Simulation summary

When polar orthorhombic (Pca21) HfO2 with Gd on 12.5% of the cation sites and Ta on 12.5% of the cation sites (stress-free, one quasi-random Hf24Gd4Ta4O64 cell, single domain, axis 1 the long one and 3 along the polarization as counted from fluorite) is calculated with LDA (remark: not checked against measurements), the d33 is -3.5 pm/V, the d31 is -1.8 pm/V, the d32 is -1.6 pm/V, the d15 is -1.8 pm/V, the d24 is 9.0 pm/V and the d33,f piezo coefficient of a clamped thin film (c-axis direction) is -4.71 pm/V.

We ran r2SCAN with a full core hole on an O atom (neighbours Zn at 1.90 Å (which has 5 O), In at 2.01 Å (4 O), In at 2.03 Å (5 O)) in amorphous InGaZnO4 with a low mass density of 4.75 g cm⁻³ (pristine structure from quench run 2, 1 eV line broadening, absolute energy scale set by the measured peak of ZnO) (remark: such values missed their lab check; a learned potential made the glass) and found that its oxygen K-edge photoabsorption onset (defined by σ reaching 0.25 Mb) is 531.14 eV, its E_centroid (O K-edge XAS, 528–548 eV) is 538.33 eV, its O K-edge NEXAFS peak position (1st of 3) is 535.0 eV, its O K-edge XAS peak position (peak 2 of 3) is 537.1 eV and its hν at O K-edge XAS peak 3 of 3 is 538.9 eV.

We ran r2SCAN+rVV10 on a rearranged, otherwise clean β-Ga2O3(010) slab with HF adsorbed at an areal density of 7.3 nm⁻² (cell area 1.37 nm²) (remark: a rebuilt layer, which a real surface needn't reach) and found that its pre-modification mean Bader charge of surface O that becomes bonded to 1 added H is -1.27 e, its average Bader charge on surface O atoms with 1 added H, after surface modification is -1.29 e, its pre-modification average O–Ga back-bond distance (bonds that remain unbroken) at surface O sites that bind 1 added H is 1.917 angstrom and its post-modification average O–Ga back-bond distance (unbroken bonds) at surface O sites with 1 added H is 1.944 angstrom.

We ran CCSD(T)//ωB97X-D3(BJ) on the reaction CoOF2(g) + e⁻ → CoF2⁺(g) + O⁻(g) + e⁻ (remark: not checked against measurements; some of this molecule's thresholds have a large triples correction) and found that its thermodynamic threshold (T = 0 K) is 11.81 eV.

When H transfer from adsorbed SiH4 to the surface, leaving adsorbed SiH3, on Si-terminated C54-TiSi2(111) already bearing 3.7 N(CH3)2 per square nanometer (A = 1.36 nm²) is calculated with harmonic transition-state theory on optB88-vdW//rev-vdW-DF2 (remark: the same calculation in rev-vdW-DF2 missed its lab check on clean surfaces' barriers; an adsorbed state may be short-lived; it may split as it lands; the barrier may be far too high, as the top wasn't joined to the reactant; no saddle, as the path falls straight to the products), the log10 of the forward rate constant in s⁻¹ at 200 °C is 4.0, the log10 of the forward rate constant in s⁻¹ at 300 °C is 5.0 and the log10 of the forward rate constant in s⁻¹ at 400 °C is 5.8.

We ran r2SCAN+rVV10//rev-vdW-DF2 on Nb4O5 (space group P42/nmc) (remark: not checked against measurements; open d shells are described poorly without a U) and found that its formation energy from the elements is -2.46 eV per atom.

When an O atom (bonded to 2 In, 1 Ga and 1 Zn; 2.64 Å from the defect) at an O vacancy holding one H (charge -1; as H on metal; the missing O was bonded to 2 In and 1 Zn; nearest metals In at 1.6 Å, In at 2.1 Å, In at 2.2 Å, Zn at 2.6 Å and Zn at 3.1 Å) in a-InGaZnO (In:Ga:Zn = 3:1:1) is calculated with r2SCAN (remark: not checked against measurements; a learned potential made the glass; it may ionize in a larger cell; metals trap two of the electrons, and in HSE06 such forms are almost never as stable as charge +1; without the cell's charged background, about 0.2 eV higher per unit of positive charge; with the core hole its sign may differ), the initial-state O 1s binding energy relative to the average for oxygen in the defect-free film is -0.28 eV and the initial-state O 1s core-level binding energy shift relative to the same atom in the defect-free structure is 0.13 eV.

We ran a collision-limit estimate on PBE0-D3(BJ) on the gas-phase reaction SbCl3(NMe3) → SbCl3 + NMe3 (remark: not checked against measurements) and found that its upper-limit estimate of log10(k∞ / s⁻¹) at T = 200 °C is 11.5 and its upper-limit estimate of log10(k∞ / s⁻¹) at T = 300 °C is 12.6.

When the reaction MoO2Br2 → MoO2Br2(HO)* (in which the surface's Si-O bond parts, with what it took from the surface in brackets) on OH/NH-covered β-Si3N4(0001), with 6.0 OH nm⁻² and 6.0 NH nm⁻² (supercell area of 1.50 nm²) is calculated with r2SCAN+rVV10 (remark: the slab has a lower form), the O–Si separation at the saddle point for the bond that forms is 1.74 angstrom, the dTS(Si–O) of the bond cleaved in the reaction is 2.27 angstrom and the minimum possible magnitude of the transition state's imaginary frequency is 177 cm-1.

When the aqueous cleavage of the Si-O bond of Si(CH3)3-OSiH3 (a cluster model of a low-k organosilicate) by two HF (3 further explicit waters, etchant at 1 mol/L, its parts already together, direct path with no adduct) is calculated with r2SCAN-D4/SMD//B3LYP-D4 (remark: this method missed its lab check), the overall free-energy barrier ΔG‡ (25 °C, largest climb from the reactants or any earlier minimum) is 84.5 kJ mol⁻¹ and the log10 k (Eyring, per bond, k in s⁻¹, 25 °C, 1 M preassociated etchant) is -2.0.

We ran HSE06 ΔSCF on r2SCAN+rVV10 geometries on a Mo atom (in C2H5Cl3Mo; bonded to C and 3 Cl, and to O of the surface) of the adsorbed product of the step O-MoCl4* + BEt3 → O-MoEtCl3* + BEt2Cl (earlier: MoCl5 binds at O-H and loses Cl as HCl) on silanol-terminated SiO2 (α-cristobalite, (101) face) with 4.9 single ≡Si–OH sites per nm² (0.61 nm⁻² coverage) (remark: its lab check passed, but had no case like this; its calibration, in a metal, may not carry over; the product may have lower forms; about the mean of a spin-split line; functionals disagree widely; less sure for a transition metal in a compound) and found that its binding energy Eb of the molybdenum 3d5/2 level with respect to the vacuum level of the surface without adsorbates (calibrated to one measured line) is 238.32 eV.

We ran r2SCAN on an O atom (bonded to 2 In and 2 Ga; 3.52 Å from the defect) at an O vacancy holding two H (charge +2; as one H on metal and a hydroxyl; the missing O was bonded to 3 In and 1 Zn; nearest metals In at 2.0 Å, Zn at 2.1 Å, In at 2.3 Å, In at 2.7 Å and Ga at 3.1 Å) in a-InGaZnO (In:Ga:Zn = 4:2:3) (remark: not checked against measurements; a learned potential made the glass; without the cell's charged background, about 0.2 eV higher per unit of positive charge; with the core hole its sign may differ) and found that its initial-state O 1s binding energy relative to the average for oxygen in the defect-free film is 0.90 eV and its initial-state O 1s core-level binding energy shift relative to the same atom in the defect-free structure is 0.08 eV.

We ran r2SCAN+rVV10 on a shorted capacitor of tetragonal (P4mm) KNbO3 (001) between Au(001) electrodes (17 cation planes thick, ending in KO, fcc Au strained to fit the film, abrupt single-domain model, planes counted from the interface that the polarization points away from) (remark: not checked against measurements) and found that its mean Bader charge per cation in cation plane 7 is 0.83 e, its mean Bader charge per cation in cation plane 8 is 2.86 e, its mean Bader charge per cation in cation plane 9 is 0.83 e, its mean Bader charge per cation in cation plane 10 is 2.86 e, its mean Bader charge per cation in cation plane 11 is 0.83 e and its mean Bader charge per cation in cation plane 12 is 2.86 e.

We ran B2GP-PLYP-D3(BJ)//ωB97X-D3(BJ) on CrO2Cl(NH2) → CrO2Cl + NH2 (gas phase) (remark: not checked against measurements; the double hybrid and the other functionals disagree; spin-contaminated) and found that its bond dissociation energy at 0 K is 6.10 eV.

We ran PBE0-D3(BJ)//ωB97X-D3(BJ) on the gas-phase silylation Rh(C2H4)2Cp + SiH4 → Rh(C2H4)2(SiH3) + CpH (remark: not checked against measurements; a lower saddle may exist) and found that its singlet TS enthalpy at 298 K with respect to the isolated reactants (step 1 of 2) is 132.4 kJ mol⁻¹.

We ran HSE06 on an H-occupied O vacancy in amorphous In-Zn oxide with In:Zn = 1:2 (4 sites averaged, local shell In1Zn3) (remark: a learned potential made the glass; not checked against measurements) and found that its insertion energy per H into the vacancy from H2 gas, empty charge state 0, filled charge state +1, EF = CBM (negative means favourable) is -0.56 eV and its insertion energy per H into the vacancy from H2 gas, empty charge state +2, filled charge state +1, EF = CBM (negative means favourable) is -0.29 eV.

We ran harmonic transition-state theory on r2SCAN+rVV10//rev-vdW-DF2 on the elementary step ZnCl2* + * → ZnCl* + Cl* on Cu(111) (remark: the same calculation in rev-vdW-DF2 missed its lab check on barriers; the saddle is mainly another motion than the bond's breaking) and found that its log10 of the forward rate constant in s⁻¹ at 200 °C is 11.8, its log10 of the forward rate constant in s⁻¹ at 300 °C is 11.9, its log10 of the forward rate constant in s⁻¹ at 400 °C is 12.0, its base-10 logarithm of the per-site reverse rate constant in s⁻¹ at 300 °C and unit coverages is 9.0 and its log₁₀ of the surface reaction probability per collision from the gas phase at 300 °C is 0.0.

When an isolated Ti atom on free-standing Stone-Wales-defected graphene (as-landed position, N_sheet = 72 with PBC) is calculated with r2SCAN+rVV10, the WF, atom side is 3.62 eV.

We ran RPBE ΔSCF on r2SCAN+rVV10 geometries on a C atom (in C14H16Ru; bonded to H, 2 C and Ru, and to Ru of the surface) of reacted Ru(EtCp)2 (split into C14H16Ru (on Ru) and 2 × H (on Ru)) on adsorbate-free Ru(0001) (0.99 nm⁻² coverage) (remark: not checked against measurements; other products may be lower) and found that its C 1s binding energy shift relative to C bonded to H, 2 C and Ru in gas-phase Ru(EtCp)2 (1.43, 1.43 and 2.18 Å from its heavy neighbors), with the adsorbate-free surface's work function added is -0.36 eV.

When an N DB with three Al back bonds near the Al2O3/(0001) Al0.25Ga0.75N interface (1.1 Å into the Al0.25Ga0.75N from interface 2, the N face, (000-1), of Al0.25Ga0.75N against Al2O3, total charge 0, reaction: N• + H2 → N-H + H) is calculated with HISS (remark: one path at one site in one model; the start was held apart, and is no minimum; the H2 is bound to the site; the released atom ends up bonded, not free; a doubtful saddle; no saddle lies above both ends; not checked against measurements), the Ea,fwd is 0.00 eV.

When a perovskite cell of 8 SrTiO3 units with 6 of its strontium atoms replaced by barium (1 SQS cell, stress = 0) is calculated with r2SCAN+rVV10 (remark: not checked against measurements), the total energy relative to the perovskite end members (0.25 SrTiO3 + 0.75 BaTiO3) is 14.5 meV per formula unit.

When CH3C-covered Si-terminated tetragonal MoSi2(112) (A = 1.24 nm²) is calculated with rev-vdW-DF2 (remark: not checked against measurements; lies above a mixture of thinner and denser layers in rev-vdW-DF2), the average formation energy per adsorbed species at 4.0 per square nanometre, relative to CH4 and H2 in the gas phase is 1.56 eV.

When an α-In2Se3-type monolayer of In2S3 (at -4% biaxial strain, uniform polarization reversal at fixed lattice, starting with the fourfold metal below and sixfold above, s is the path length over all atoms) is calculated with r2SCAN+rVV10 (remark: not checked against measurements), the V(top vacuum) − V(bottom vacuum) at s = 0.29 Å is -1.66 V, the V(top vacuum) − V(bottom vacuum) at s = 0.66 Å is -1.56 V, the V(top vacuum) − V(bottom vacuum) at s = 0.89 Å is -1.45 V, the V(top vacuum) − V(bottom vacuum) at s = 1.19 Å is -1.23 V, the V(top vacuum) − V(bottom vacuum) at s = 1.49 Å is -0.94 V and the V(top vacuum) − V(bottom vacuum) at s = 1.8 Å is -0.59 V.

When a free pair of neutral potassium and scandium atoms (lowest state identified, atoms colliding head-on, vs. initial relative kinetic energy) is calculated with scalar-relativistic PBE0 (remark: not checked against measurements), the internuclear separation at closest approach for E = 1 eV is 2.322 angstrom, the internuclear separation at closest approach for E = 3 eV is 1.971 angstrom, the internuclear separation at closest approach for E = 10 eV is 1.618 angstrom, the internuclear separation at closest approach for E = 30 eV is 1.305 angstrom, the internuclear separation at closest approach for E = 100 eV is 0.966 angstrom and the internuclear separation at closest approach for E = 300 eV is 0.721 angstrom.

We ran r2SCAN on SnO2:Ce (P42/mnm, 2.08% of Sn sites, [Ce] = 5.7×10²⁰ cm⁻³) (periodically repeated neutral dopants, lattice constants fixed at the undoped r2SCAN values, no SOC) (remark: the same calculation in HSE06 missed its lab check) and found that its calculated Δ(EC − EV) on doping for the host-like band edges is 0.129 eV.

When gaseous SOBr⁺ (singlet, cation of: bromooxosulfur) is calculated with ωB97X-D3(BJ), the zero-point vibrational energy is 0.139 eV.

We ran one-shot HSE06 on r2SCAN+rVV10 orbitals and geometries on a freestanding (001)-oriented monoclinic ZrO2 (P21/c) thin film with a thickness of 8 cation layers (in-plane lattice: relaxed, reference area: as cut, surfaces: bare) (remark: not checked against measurements; the k-mesh can miss a band edge) and found that its bulk-referenced electron affinity (average of the two surfaces) is 3.24 eV.

When a free-standing (001) film of 6 cation layers cut from polar orthorhombic (Pca21) HfO2 (polar axis c, with 1 × (O replaced by NH) on each face per 26 Å² cell, faces named by its polarization as cut) is calculated with r2SCAN+rVV10 (remark: not checked against measurements; the film left that phase as it relaxed, and what it became depends on the search), the excess stress per surface in the direction of the 5.01 Å cell edge (positive values tensile) is -0.42 N/m, the surface excess stress per side of the slab, at right angles to the 5.01 Å cell axis (negative if compressive) is 6.08 N/m and the excess shear stress per face along the 5.01 Å cell edge (absolute value) is 5.34 N/m.

When a H–Al defect pair (H_i–Al_Si) in disilicon dinitride oxide (space group Cmc21) (charge 0, atom: O with 1 Si at 1.59 Å and 1 Al at 1.70 Å, 1.7 Å from the defect) is calculated with r2SCAN, the QTAIM atomic charge of O in the ground state is -1.63 e and the Δq_Bader(O) relative to the pristine bulk is 0.01 e.

We ran harmonic transition-state theory on RPBE//rev-vdW-DF2 on the reaction Ti(CH3)2Cp2* → Ti(cyclo[CCHCHCHCH])(CH3)2(Cp)* + H* on Si-terminated TiSi(210) (axes b < c < a) (remark: the reactant is unbound in this method, so this means little) and found that its log10 of the forward rate constant in s⁻¹ at 200 °C is -0.4, its log10 of the forward rate constant in s⁻¹ at 300 °C is 1.9 and its log10 of the forward rate constant in s⁻¹ at 400 °C is 3.5.

We ran PBE0-D3(BJ) on gaseous Cd(OiPr)2 and found that its distance from the central Cd to the ligand O atom is 1.969 angstrom, its intrinsic atomic orbital charge on the central Cd is 1.35 e and its QTAIM atomic charge q(Cd) at the central atom is 1.16 e.

When dissociation of H from adsorbed SiH2OC(CH3)(CHC(CH3)(O)), leaving SiHOC(CH3)(CHC(CH3)(O))* with H* also adsorbed, at Co(0001) is calculated with harmonic transition-state theory on rev-vdW-DF2 (remark: this method missed its lab check on barriers; the barrier may be far too high, as the path may not begin at the reactant's lowest pose), the log10 of the forward rate constant in s⁻¹ at 200 °C is 10.0, the log10 of the forward rate constant in s⁻¹ at 300 °C is 10.7, the log10 of the forward rate constant in s⁻¹ at 400 °C is 11.1 and the base-10 logarithm of the per-site reverse rate constant in s⁻¹ at 300 °C and unit coverages is 9.5.